Crystal & Symmetry & Functional & Volume [Å³/atom] \\
\hline
PbSnSTe & R3m & PBE & 30 \\